* SrRu2GeP (space group I4mm), neutral O interstitial, 25-atom cell: DFT-PBEsol N(E) within ~0.4 eV of EF 0.381 states/eV per atom
* (001)-oriented monoclinic Co2Ag2Cu3 surface (space group C2/m), 11.8 Å thin film: MACE-MPA-0 (machine-learned potential) specific surface energy 0.98 J/m²
* trigonal Ti9VSi6 (space group P312), neutral missing Ti atom (Va_Ti) (site 1 of 4), periodic cell with 32 atoms: DFT-r2SCAN N(E) within ~0.4 eV of EF 0.624 states/eV per atom, electron spin polarization in an energy window around EF -1.19 %, total spin magnetic moment of the cell 1.948 μB, maximum local spin moment 0.491 μB
* monoclinic IrP2 (space group P21/c): TM computed maximum gap around the Fermi energy 0.655 eV, computed energy gap between occupied and unoccupied states 0.655 eV [observed: optical gap = 1.1 eV (arsenopyrite, single crystal, 295 K, contains 0.24 wt% Sn and 0.006 wt% Cu, optical absorption)]